Computed values

Task: estimate the HSE06 result for Ti3Nb2C2N3 [I4/mmm].
Answer: density of states N(E) averaged over approximately EF ± 0.4 eV 0.311 states/eV per atom